Calculated properties

When N2O* → NO* + N* on Ru(0001) is calculated with r²SCAN+rVV10//rev-vdW-DF2 (remark: the same calculation in rev-vdW-DF2 missed its lab check), the forward activation barrier from the adsorbed reactant is 0.10 eV and the transition-state energy referenced to the vapour-phase reactant is -1.37 eV. We ran r²SCAN+rVV10//rev-vdW-DF2 on scission of surface-bound SiCl(CH3)3 into surface-bound SiCl(CH3)2 and CH3 on Ir(111) (remark: the same calculation in rev-vdW-DF2 missed its lab check; a lower path, on which other bonds change too, may exist) and found that its forward activation barrier from the adsorbed reactant is 1.49 eV and its transition-state energy referenced to the vapour-phase reactant is 0.66 eV. When the reaction Al(acac)* → Al* + acac* on Mo(321) (acac: acetylacetonate) is calculated with optB88-vdW//rev-vdW-DF2 (remark: the same calculation in rev-vdW-DF2 missed its lab check; the saddle has no imaginary mode on a rigid slab; DFT didn't follow the whole path), the forward activation barrier from the adsorbed reactant is 0.97 eV. We ran r²SCAN+rVV10//rev-vdW-DF2 on the reaction Hdmap* → dmap* + H* on Ni(111) (Hdmap: 1-dimethylamino-2-propanol, dmap: 1-dimethylamino-2-propoxide) (remark: the same calculation in rev-vdW-DF2 missed its lab check) and found that its forward activation barrier from the adsorbed reactant is 0.55 eV and its transition-state energy referenced to the vapour-phase reactant is -0.78 eV.